Simulation summary

compound & symmetry & case & functional & remark & electron affinity [eV] & lab value \\
\hline
beta-GaS & P63/mmc & sheet, 4 layers & PBE+D3(BJ) & - & 4.0 & - \\
Sn$_4$S$_5$Se$_3$ & Pm & two-dimensional structure, 1L & LAK & doubtful & 5.0 & - \\
GaAl$_2$As$_3$ & Imm2 & (010) facet, 18.1 Å thick layer & HSE06@PBE & - & 4.0 & - \\
Ge$_2$Si$_3$ & C2/m & (001) facet, d$_{slab}$ = 5.3 Å, hydrogen termination & HSE06@PBE & - & 2.9 & - \\
PbRuO$_4$ & P$\bar{4}$2$_1$m & (100) facet, 4.7 Å thick layer & PBE & - & 5.1 & - \\
o-hafnium oxide & Pca2$_1$ & (100) facet, 10.5 Å thick layer & r2SCAN & - & 2.8 & HfO2 (phase not stated): electron affinity = 2.7 eV \\
SnSSe & P3m1 & sheet, 4 layers & r²SCAN+D3(BJ) & doubtful & 5.6 & - \\
InAlN$_2$ & I$\bar{4}$2d & (110) facet, 8.2 Å thick layer & HSE06 & - & 3.8 & - \\
TiO$_2$ (titanium dioxide) & Pnma & (010) facet, 5.7 Å thick layer & HSE06 & - & 3.9 & TiO2 (rutile, P42/mnm): electron affinity = 3.9 eV (approximate) \\
orthorhombic lead(II) oxide & - & two-dimensional structure, layer count 3 & PBE+D3(BJ) & - & 2.5 & - \\
Ca2SbCl & P3m1 & (11-20) surface, 6.9 Å film & LDA & - & 3.1 & - \\
delafossite silver indium oxide & R$\bar{3}$m & (11$\bar{2}$0) facet, 9.9 Å thick layer & HSE06@PBE & - & 4.5 & - \\
ScAlN2 & Cm & (010) surface, 15.4 Å film & PBEsol & - & 2.1 & - \\
ZrO2 & P42/nmc & (100) surface, 3.6 Å film & vdW-DF-cx & - & 2.8 & ZrO2 (phase not stated): electron affinity = 2.5 eV \\
GeSb2Te4 & - & sheet & MS2 & - & 4.1 & - \\
MgZnTe$_2$ & P3m1 & (11$\bar{2}$0) facet, 6.6 Å thick layer & HSE06@PBE & - & 3.1 & - \\
Sb2Se2Te & R3m & sheet, 3 layers & r²SCAN+D3(BJ) & doubtful & 5.3 & - \\
GeSb$_2$Se$_4$ & - & bismuth dopant on an antimony site (site 2 of 2) in a sheet, substitution level 1/8 & vdW-DF-cx & doubtful & 5.7 & - \\
SnO (tin monoxide) & - & two-dimensional structure & PBEsol & - & 2.5 & - \\
SnPtSe4 & C2/m & sheet, 1 layer & LDA & - & 4.8 & - \\
Zn2SeTe & P3m1 & (11-20) surface, 8.4 Å film & PBE & - & 3.7 & - \\
CoSbS (cobalt antimony sulfide) & P2$_1$3 & (001) facet, 11.7 Å thick layer & LAK & - & 4.4 & - \\
TiAsI & P3m1 & two-dimensional structure, layer count 2 & HSEsol & doubtful & 5.4 & - \\
trirutile-type magnesium tantalate & - & (100) facet, 9.5 Å thick layer & HSE06@PBE & - & 4.1 & - \\
2H-lead iodide & - & two-dimensional structure, layer count 4 & r²SCAN+rVV10 & - & 3.8 & - \\
B2NP & P3m1 & (11-20) surface, 5.8 Å film & PBEsol & - & 4.5 & - \\
InGaS$_2$ & P6$_3$mc & two-dimensional structure, layer count 2 & r²SCAN+D3(BJ) & doubtful & 4.8 & - \\
GaAlO3 & R3m & (11-20) surface, 10.8 Å film & PBEsol & - & 4.5 & - \\
SnP & P-3m1 & (11-20) surface, 8.3 Å film & PBE & - & 4.5 & - \\
wurtzite SiGe & P6$_3$mc & (10$\bar{1}$0) facet, d$_{slab}$ = 13.5 Å, hydrogen termination & PBE & - & 3.6 & - \\
Be$_2$YN$_2$Br & P$\bar{6}$m2 & (11$\bar{2}$0) facet, 4.7 Å thick layer & r2SCAN & doubtful: the cells may differ in a second way, such as a distortion that only some of them made, so their differences needn't come from the stated change & 2.5 & - \\
GaAl2P3 & Cc & (010) surface, 5.8 Å film & PBE+D3(BJ) & - & 5.1 & - \\